Simulation summary

* bond-breaking step MoCl5* → MoCl4* + Cl* on chlorine-precovered molybdenum (321), 7.2 Cl nm⁻², lateral cell area: 1.11 nm²: rev-vdW-DF2 (remark: this method missed its lab check on clean surfaces' barriers; the barrier may be too high, as the path starts above the reactants' lowest state; the layer rearranges into a higher form than its reference, and a lower one may exist; any barrier to entering the layer is left out; no saddle was found on the path) maximum energy along the proposed reaction path, relative to the gas-phase reactant -2.67 eV